Calculated properties

r2SCAN+rVV10 run on Pca2_1 HfO2 (101) slab in vacuum (6 cation layers), uncapped clean surfaces, c-axis polar (remark: not checked against measurements; it may have no barrier to the lower form; only metastable) finished: average bond length of 2-fold coordinated O at the positive polar surface = 2.03 Å, mean QTAIM charge of O with 2 nearest-neighbour cations at the polarisation's positive face = -1.32 e, average bond length of 3-fold coordinated O at the positive polar surface = 2.16 Å, mean QTAIM charge of O with 3 nearest-neighbour cations at the polarisation's positive face = -1.31 e